DFT results

formula  symmetry  theory  result
CaPdAu6  P4/mmm  r2SCAN meta-GGA  elastic constant (C11) 147 GPa; elastic constant (C12) 94.2 GPa; elastic constant (C13) 115 GPa; elastic constant (C33) 139 GPa; elastic constant (C44) 19.2 GPa; elastic constant (C66) 5.2 GPa
trigonal SrAs₂O₆  P3̄1m  r2SCAN meta-GGA  elastic constant (C11) 297 GPa; elastic constant (C12) 113 GPa; elastic constant (C13) 57.9 GPa; elastic constant (C33) 157 GPa; elastic constant (C44) 49.1 GPa; elastic constant (C15) 24.0 GPa